According to r2SCAN+rVV10, Li5Ir4F [R-3m] has a difference between the maximum and minimum plasma frequencies of 8.28 eV.